First-principles data

Q: What does r2SCAN on r2SCAN+rVV10 geometries give for intact adsorbed RuCp2 on bare Ru(0001) (coverage 0.99 per nm²) (remark: partly dissociated, with a bond stretched by over 18%; at best metastable, as a reacted form is lower)?
A: The work function with the adsorbate is 3.37 eV.

Q: What does r2SCAN on r2SCAN+rVV10 geometries give for reacted COS (split into CO (on Mo) and S (on Mo)) on bare Mo(110) slab (coverage 0.89 per nm²) (remark: other products may be lower)?
A: The work function with the adsorbate is 4.85 eV.